Computed values

Pd2Co (Cmcm, No. 63) by MACE-MPA-0 (machine-learned potential) (remark: without LO-TO splitting) => highest phonon wavenumber at q = 0 (without LO–TO splitting) 206 cm⁻¹
Sc4YBN6 (P2/m, No. 10) by r2SCAN => average distance from the B site to its 6 nearest neighbors 2.211 Å